DFT results

wurtzite GaN with 16.7% Sc on the cation sublattice, the Sc atoms occupying only every other basal plane, monodomain state, Ga40Sc8N48 cell at its equilibrium lattice parameters by GGA-PBEsol (remark: the same calculation in r2SCAN+rVV10 missed its lab check) → d33 piezoelectric coefficient 5.0 pm/V, d31 piezoelectric coefficient -2.3 pm/V, d15 piezoelectric coefficient -3.9 pm/V, d33,f (clamped film, along c) 3.39 pm/V
B4-type AlN with 25% of its cation sites occupied by Sc, columnar dopant ordering along the c axis, monodomain state, Al36Sc12N48 cell at its equilibrium lattice parameters by HSE → d33 piezoelectric coefficient 13.6 pm/V, d31 piezoelectric coefficient -5.0 pm/V, d15 piezoelectric coefficient -2.5 pm/V, d33,f (clamped film, along c) 8.62 pm/V
La-substituted wurtzite Al0.67Sc0.33N (16.7% cation-site substitution), zero stress, single Al24Sc16La8N48 SQS, monodomain state by DFT-LDA (remark: the same calculation in r2SCAN+rVV10 missed its lab check) → d33 piezoelectric coefficient 28.4 pm/V, d31 piezoelectric coefficient -12.3 pm/V, d15 piezoelectric coefficient -7.9 pm/V, d33,f (clamped film, along c) 12.63 pm/V
polar o-ZrO2 co-doped on the cation sublattice with Al (12.5%) and Nb (12.5%), zero stress, single Zr24Al4Nb4O64 SQS, single domain, axis 1 ∥ long axis, axis 3 ∥ P (fluorite reference) by r²SCAN (remark: not checked against measurements; uncertain, as one strain is very soft) → d33 piezoelectric coefficient -3.7 pm/V, d31 piezoelectric coefficient -20.1 pm/V, d32 piezoelectric coefficient -2.2 pm/V, d15 piezoelectric coefficient -21.6 pm/V, d24 piezoelectric coefficient 8.0 pm/V
Zn and Ti co-doped wurtzite Al0.67Sc0.33N (8.33% and 8.33% of cation sites, respectively), zero stress, single Al24Sc16Ti4Zn4N48 SQS, monodomain state by HSE (remark: the same calculation in r2SCAN+rVV10 missed its lab check; uncertain, as one strain is very soft; functionals disagree widely) → d33 piezoelectric coefficient 38.6 pm/V
Ca and Ta co-doped wurtzite AlN (16.7% and 8.33% of cation sites, respectively), zero stress, single Al36Ca8Ta4N48 SQS, monodomain state by HSE (remark: the same calculation in r2SCAN+rVV10 missed its lab check) → d33 piezoelectric coefficient 10.1 pm/V, d31 piezoelectric coefficient -4.0 pm/V, d15 piezoelectric coefficient -4.4 pm/V, d33,f (clamped film, along c) 6.50 pm/V
cation–anion codoped Pca2₁ Hf0.5Zr0.5O2 (Ta on 3.12% of cation sites, N on 1.56% of anion sites), zero stress, single Zr16Hf15TaO63N SQS, single domain, axis 1 ∥ long axis, axis 3 ∥ P (fluorite reference) by GGA-PBEsol (remark: not checked against measurements) → d33 piezoelectric coefficient -2.0 pm/V, d31 piezoelectric coefficient -2.8 pm/V, d32 piezoelectric coefficient -2.4 pm/V, d15 piezoelectric coefficient -3.1 pm/V, d24 piezoelectric coefficient 8.8 pm/V, d33,f (clamped film, along c) -3.67 pm/V
wurtzite GaN with La on 16.7% of the cation sites, stress-free, one quasi-random Ga40La8N48 cell, single domain by DFT-LDA (remark: the same calculation in r2SCAN+rVV10 missed its lab check) → d33 piezoelectric coefficient 5.9 pm/V, d31 piezoelectric coefficient -3.1 pm/V, d15 piezoelectric coefficient -7.6 pm/V, d33,f (clamped film, along c) 3.60 pm/V
Pca2₁ ZrO2 with 6.25% Ba on cation sites, compensated by vacancies on 3.12% of O sites, zero stress, single Zr30Ba2O62 SQS, single domain, axis 1 ∥ long axis, axis 3 ∥ P (fluorite reference) by DFT-LDA (remark: not checked against measurements) → d33 piezoelectric coefficient -4.5 pm/V, d31 piezoelectric coefficient 0.5 pm/V, d32 piezoelectric coefficient -5.7 pm/V, d15 piezoelectric coefficient -2.6 pm/V, d24 piezoelectric coefficient 6.7 pm/V, d33,f (clamped film, along c) -6.16 pm/V
wurtzite AlN doped with Be on 12.5% of cation sites and charge-compensated by vacancies on 4.17% of the N sites, zero stress, single Al42Be6N46 SQS, monodomain state by GGA-PBEsol (remark: the same calculation in r2SCAN+rVV10 missed its lab check) → d33 piezoelectric coefficient 6.5 pm/V, d31 piezoelectric coefficient -2.7 pm/V, d15 piezoelectric coefficient -3.0 pm/V, d33,f (clamped film, along c) 4.78 pm/V
Al-doped, O-deficient Pca2_1 HfO2 with Al on 6.25% of cation sites and O vacancies on 1.56% (charge-compensating) plus 3.12% (uncompensated) of the O sites, zero stress, single Hf30Al2O61 SQS, single domain, axis 1 ∥ long axis, axis 3 ∥ P (fluorite reference) by DFT-LDA (remark: not checked against measurements) → d33 piezoelectric coefficient -2.4 pm/V, d31 piezoelectric coefficient -0.6 pm/V, d32 piezoelectric coefficient -1.7 pm/V, d15 piezoelectric coefficient -1.0 pm/V, d24 piezoelectric coefficient 10.8 pm/V, d33,f (clamped film, along c) -3.21 pm/V
V-substituted orthorhombic Pca2_1 HfO2 (V on 12.5% of cation sites) compensated by vacancies on 3.12% of cation sites, zero stress, single Hf27V4O64 SQS, single domain, axis 1 ∥ long axis, axis 3 ∥ P (fluorite reference) by DFT-LDA (remark: not checked against measurements) → d33 piezoelectric coefficient -2.9 pm/V, d31 piezoelectric coefficient -5.9 pm/V, d32 piezoelectric coefficient -1.7 pm/V, d15 piezoelectric coefficient -7.1 pm/V, d24 piezoelectric coefficient 10.5 pm/V, d33,f (clamped film, along c) -4.97 pm/V
GaN in the wurtzite structure with 2.08% of its cations and 2.08% of its nitrogen atoms removed to form compensating vacancies, monodomain state, Ga47N47 cell at its equilibrium lattice parameters by HSE (remark: not checked against measurements) → d33 piezoelectric coefficient 2.9 pm/V, d31 piezoelectric coefficient -1.6 pm/V, d15 piezoelectric coefficient -3.2 pm/V, d33,f (clamped film, along c) 2.09 pm/V
Pca2₁ Hf0.5Zr0.5O2 with 6.25% Mg on cation sites, compensated by vacancies on 3.12% of O sites, zero stress, single Hf15Zr15Mg2O62 SQS, single domain, axis 1 ∥ long axis, axis 3 ∥ P (fluorite reference) by GGA-PBEsol (remark: not checked against measurements) → d33 piezoelectric coefficient -1.1 pm/V, d31 piezoelectric coefficient -0.6 pm/V, d32 piezoelectric coefficient -2.4 pm/V, d15 piezoelectric coefficient 0.0 pm/V, d24 piezoelectric coefficient 10.4 pm/V, d33,f (clamped film, along c) -2.03 pm/V
wurtzite Al0.67Sc0.33N with Be on 4.17% of the cation sites and O on 4.17% of the anion sites, stress-free, one quasi-random Al30Sc16Be2N46O2 cell, single domain by r²SCAN+rVV10 (remark: this method missed its lab check) → d33 piezoelectric coefficient 23.0 pm/V, d31 piezoelectric coefficient -8.2 pm/V, d15 piezoelectric coefficient -2.2 pm/V, d33,f (clamped film, along c) 12.88 pm/V
polar Pca2₁ phase of HfO2 with 6.25 cat.% Sr and compensating vacancies on 3.12% of O sites, the Sr filling adjacent cation planes perpendicular to b in turn, σ = 0, Hf30Sr2O62 simulation cell, monodomain, direction 1 = longest axis, direction 3 = +P defined from the fluorite structure by HSE (remark: not checked against measurements) → d33 piezoelectric coefficient -2.0 pm/V, d31 piezoelectric coefficient -8.8 pm/V, d32 piezoelectric coefficient -1.7 pm/V, d15 piezoelectric coefficient -12.5 pm/V, d24 piezoelectric coefficient 2.4 pm/V, d33,f (clamped film, along c) -4.21 pm/V
Pca2₁ Hf0.5Zr0.5O2 with 9.38% Mn on cation sites, compensated by vacancies on 4.69% of O sites, zero stress, single Zr15Hf14Mn3O61 SQS, single domain, axis 1 ∥ long axis, axis 3 ∥ P (fluorite reference) by r²SCAN+rVV10 (remark: not checked against measurements) → d33 piezoelectric coefficient -2.4 pm/V, d31 piezoelectric coefficient 2.0 pm/V, d32 piezoelectric coefficient -3.4 pm/V, d15 piezoelectric coefficient 2.4 pm/V, d24 piezoelectric coefficient 12.3 pm/V, d33,f (clamped film, along c) -2.97 pm/V
Pca2₁ HfO2 with 9.38% Mg on cation sites, compensated by vacancies on 4.69% of O sites, zero stress, single Hf29Mg3O61 SQS, single domain, axis 1 ∥ long axis, axis 3 ∥ P (fluorite reference) by DFT-LDA (remark: not checked against measurements; uncertain, as one strain is very soft; functionals disagree widely) → d33 piezoelectric coefficient -6.3 pm/V
Mg and Zr co-doped wurtzite Al0.75Sc0.25N (4.17% and 4.17% of cation sites, respectively), zero stress, single Al32Sc12Zr2Mg2N48 SQS, monodomain state by HSE (remark: the same calculation in r2SCAN+rVV10 missed its lab check) → d33 piezoelectric coefficient 19.2 pm/V, d31 piezoelectric coefficient -7.0 pm/V, d15 piezoelectric coefficient -2.7 pm/V, d33,f (clamped film, along c) 10.95 pm/V
lanthanum- and cerium-doped Pca2_1 HfO2 with the two dopants on 6.25% and 3.12% of the cation sites respectively and 1.56% of the O sites vacant for charge compensation, zero stress, single Hf29La2CeO63 SQS, single domain, axis 1 ∥ long axis, axis 3 ∥ P (fluorite reference) by DFT-LDA (remark: not checked against measurements) → d33 piezoelectric coefficient -3.1 pm/V, d31 piezoelectric coefficient -0.6 pm/V, d32 piezoelectric coefficient -2.0 pm/V, d15 piezoelectric coefficient -1.2 pm/V, d24 piezoelectric coefficient 8.0 pm/V, d33,f (clamped film, along c) -4.00 pm/V
gadolinium- and scandium-doped Pca2_1 HfO2 with the two dopants on 6.25% and 6.25% of the cation sites respectively and 3.12% of the O sites vacant for charge compensation, zero stress, single Hf28Gd2Sc2O62 SQS, single domain, axis 1 ∥ long axis, axis 3 ∥ P (fluorite reference) by r²SCAN (remark: not checked against measurements) → d33 piezoelectric coefficient -1.4 pm/V, d31 piezoelectric coefficient -2.2 pm/V, d32 piezoelectric coefficient -2.1 pm/V, d15 piezoelectric coefficient -1.7 pm/V, d24 piezoelectric coefficient 6.9 pm/V, d33,f (clamped film, along c) -2.68 pm/V
wurtzite Al0.67Sc0.33N with Gd on 12.5% of the cation sites, stress-free, one quasi-random Al26Sc16Gd6N48 cell, single domain by GGA-PBEsol (remark: the same calculation in r2SCAN+rVV10 missed its lab check) → d33 piezoelectric coefficient 36.9 pm/V, d31 piezoelectric coefficient -13.9 pm/V, d15 piezoelectric coefficient -3.0 pm/V, d33,f (clamped film, along c) 16.35 pm/V
aluminum- and yttrium-doped Pca2_1 Hf0.5Zr0.5O2 with the two dopants on 6.25% and 6.25% of the cation sites respectively and 3.12% of the O sites vacant for charge compensation, zero stress, single Hf14Zr14Al2Y2O62 SQS, single domain, axis 1 ∥ long axis, axis 3 ∥ P (fluorite reference) by DFT-LDA (remark: not checked against measurements; uncertain, as one strain is very soft) → d33 piezoelectric coefficient -8.8 pm/V, d31 piezoelectric coefficient 0.9 pm/V, d32 piezoelectric coefficient -0.7 pm/V, d15 piezoelectric coefficient -24.1 pm/V, d24 piezoelectric coefficient 69.4 pm/V
Sr and Zr co-doped wurtzite AlN (12.5% and 12.5% of cation sites, respectively), zero stress, single Al36Sr6Zr6N48 SQS, monodomain state by HSE (remark: the same calculation in r2SCAN+rVV10 missed its lab check) → d33 piezoelectric coefficient 8.5 pm/V, d31 piezoelectric coefficient -3.8 pm/V, d15 piezoelectric coefficient -4.1 pm/V, d33,f (clamped film, along c) 5.35 pm/V
Li and Ga co-doped wurtzite ZnO (8.33% and 8.33% of cation sites, respectively), zero stress, single Zn40Li4Ga4O48 SQS, monodomain state by HSE (remark: the same calculation in r2SCAN+rVV10 missed its lab check) → d33 piezoelectric coefficient 10.6 pm/V, d31 piezoelectric coefficient -5.0 pm/V, d15 piezoelectric coefficient -9.7 pm/V, d33,f (clamped film, along c) 5.82 pm/V
B-substituted wurtzite GaN (16.7% cation-site substitution), zero stress, single Ga40B8N48 SQS, monodomain state by GGA-PBEsol (remark: the same calculation in r2SCAN+rVV10 missed its lab check; functionals disagree widely) → d33 piezoelectric coefficient -0.6 pm/V, d33,f (clamped film, along c) -0.95 pm/V
polar orthorhombic (Pca21) HfO2 with Y on 12.5% of the cation sites and compensating vacancies on 3.12% of the O sites, with the dopants clustered on neighbouring sites, stress-free, Hf28Y4O62 cell, single domain, axis 1 the long one and 3 along the polarization as counted from fluorite by r²SCAN (remark: not checked against measurements; functionals disagree widely) → d33 piezoelectric coefficient 3.0 pm/V, d33,f (clamped film, along c) 1.88 pm/V
B4-type AlN with 16.7% of its cation sites occupied by Y, columnar dopant ordering along the c axis, monodomain state, Al40Y8N48 cell at its equilibrium lattice parameters by GGA-PBEsol (remark: the same calculation in r2SCAN+rVV10 missed its lab check) → d33 piezoelectric coefficient 9.1 pm/V, d31 piezoelectric coefficient -3.9 pm/V, d15 piezoelectric coefficient -4.4 pm/V, d33,f (clamped film, along c) 6.20 pm/V
wurtzite AlN with Sr on 8.33% of the cation sites and Zr on 8.33% of the cation sites, stress-free, one quasi-random Al40Sr4Zr4N48 cell, single domain by DFT-LDA (remark: the same calculation in r2SCAN+rVV10 missed its lab check) → d33 piezoelectric coefficient 9.1 pm/V, d31 piezoelectric coefficient -3.9 pm/V, d15 piezoelectric coefficient -4.9 pm/V, d33,f (clamped film, along c) 5.88 pm/V
B-substituted wurtzite Al0.67Sc0.33N (12.5% cation-site substitution), zero stress, single Al26Sc16B6N48 SQS, monodomain state by DFT-LDA (remark: the same calculation in r2SCAN+rVV10 missed its lab check) → d33 piezoelectric coefficient 39.1 pm/V, d31 piezoelectric coefficient -13.2 pm/V, d15 piezoelectric coefficient -2.4 pm/V, d33,f (clamped film, along c) 17.79 pm/V
zirconium-doped wurtzite Zn0.67Mg0.33O (4.17% of the cation sites) with 4.17% compensating cation vacancies, zero stress, single Zn28Mg16Zr2O48 SQS, monodomain state by r²SCAN+rVV10 (remark: this method missed its lab check) → d33 piezoelectric coefficient 40.6 pm/V, d31 piezoelectric coefficient -15.1 pm/V, d15 piezoelectric coefficient -8.4 pm/V, d33,f (clamped film, along c) 15.25 pm/V
In-substituted wurtzite AlN (4.17% cation-site substitution), zero stress, single Al46In2N48 SQS, monodomain state by GGA-PBEsol (remark: the same calculation in r2SCAN+rVV10 missed its lab check) → d33 piezoelectric coefficient 5.9 pm/V, d31 piezoelectric coefficient -2.5 pm/V, d15 piezoelectric coefficient -3.3 pm/V, d33,f (clamped film, along c) 4.38 pm/V